First-principles data

Calculations on Al incorporated on the O sublattice (site 2 of 2) in SrNi4O8 (R-3m, rhombohedral) (1 in 16) with r2SCAN+rVV10 (remark: doubtful: it includes the strain energy of another functional's geometry) yield a substitution energy of -2.86 eV.

Calculations on Au incorporated on the Ru sublattice in Ru2IrCuAl2 (P4/mmm, tetragonal) (1 in 8) with SevenNet-0 (machine-learned potential) yield a substitution energy of -0.83 eV.

Calculations on Ti incorporated on the Sn sublattice in δ-AuSn (P63/mmc, hexagonal) (1 in 16) with PBEsol (remark: doubtful) yield a substitution energy of 0.90 eV.

With PBEsol, we obtain for Pb substituting for In in PdNi4In (F-43m) (1 in 4) (remark: doubtful) a substitution energy of 1.10 eV.

Calculations on In substituting for Ga in SrCaPdGa (C2) (1 in 7) with PBEsol yield a substitution energy of 0.23 eV.

With PBEsol, we obtain for Au incorporated on the Cu sublattice in YCu4Al2 (I4/mmm, tetragonal) (1 in 16) a substitution energy of -0.55 eV.

With r2SCAN, we obtain for Au incorporated on the Pd sublattice in VPd12 (Im-3, cubic) (1 in 24) a substitution energy of -0.14 eV.

Calculations on Fe incorporated on the Ru sublattice in RuPdGa2 (Fm-3m, cubic) (1 in 8) with MACE-MPA-0 (machine-learned potential) yield a substitution energy of 0.92 eV.

With r2SCAN, we obtain for Cl incorporated on the S sublattice (site 1 of 3) in LiBa2AlS4 (P21/m, monoclinic) (1 in 16) a substitution energy of 1.00 eV.

With BEEF-vdW, we obtain for N substituting for Si (site 2 of 2) in ZrTiPt2Si2 (P-4m2) (1 in 8) a substitution energy of 3.61 eV.

With PBEsol, we obtain for Zn incorporated on the Mg sublattice in SrMgCu2Ga2 (C2/m, monoclinic) (1 in 4) a substitution energy of 0.36 eV.

With PET-OMat-S (machine-learned potential), we obtain for Ti incorporated on the Mo sublattice (next to 12 Fe and 4 Mo) in ScMo3Fe8 (P3m1, trigonal) (1 in 9) a substitution energy of -0.75 eV.

Calculations on Pt incorporated on the Ni sublattice in Ni3In2Se2 shandite (1 in 12) with vdW-DF-cx (remark: doubtful: it includes the strain energy of another functional's geometry) yield a substitution energy of -0.07 eV.

Calculations on Sn incorporated on the Pb sublattice in Rb2ThPbS4 (P2/m, monoclinic) (1 in 4) with r2SCAN yield a substitution energy of 0.63 eV.

Calculations on Sn substituting for Sb (site 1 of 2) in In3GaSb4 (C2) (1 in 12) with r2SCAN (remark: doubtful: the cells may differ in a second way, such as a distortion that only some of them made, so their differences needn't come from the stated change) yield a substitution energy of 0.16 eV.

With HSE06, we obtain for Ga incorporated on the Si sublattice in W2Si (I4/mcm, tetragonal) (1 in 8) a substitution energy of 1.29 eV.